Simulation summary

- RhAl (space group Pm-3m), Cr on Rh's site: r²SCAN net Bader charge of chromium 0.10 e, local magnetic moment on Cr 2.93 Bohr magnetons, Ω_rel 2.1 Å³, shortest Cr-Al interatomic distance 2.62 angstrom, shortest Cr-Rh interatomic distance 2.94 angstrom
- hydroxyl-terminated α-Al2O3(0001) at a bridging OH coverage of 15.3 nm⁻², Cr atom (in C5CrO5; bonded to 5 C, and to O of the surface) of the adsorbed product of the step Cr(CO)6 → Cr(CO)5* + CO, adsorption density 0.73 nm⁻²: r2SCAN on r2SCAN+rVV10 geometries (remark: the product may have lower forms) Bader charge on Cr in the ground state 1.25 e, q_Bader(Cr) with the core hole (hole charge included) 1.06 e, Bader electrons gained by the adsorbate upon core-hole creation (overestimates the charge transfer) 0.17
- W (space group Pm-3n), Cr interstitial: r²SCAN net Bader charge of chromium -0.08 e, local magnetic moment on Cr 0 Bohr magnetons, Ω_rel 16.4 Å³, shortest Cr-W interatomic distance 2.24 angstrom